DFT results

We ran rev-vdW-DF2 on Sn2Ge2SSe3 (Pm) (sheared by +3.6% between the [010] and [001] axes) and found that its mean distance to the nearest neighbour is 2.637 Å, its shortest distance from Se to its first shell of neighbours is 2.575 Å and its longest distance from Se to its first shell of neighbours is 2.804 Å.